Calculated properties

Within DFT (PBEsol), MoNiGe in Imma is found to have a volume of 12.9 Å3/atom.
Within r2SCAN+SOC, TiPd7 in Fm-3m (+1.5% biaxial strain in the (001) plane) is found to have a volume of 15.0 Å3/atom.